DFT results

According to r²SCAN+U, BiNiO3 (bismuth nickel oxide) [R3] (T/K = 600) has a κL ∥ a (within one 100 nm grain) of 2.1 W/(m·K), a single-grain lattice thermal conductivity κl (b axis, 100 nm grain) of 2.1 W/(m·K) and a c-axis lattice thermal conductivity of a single 100 nm grain of 1.9 W/(m·K).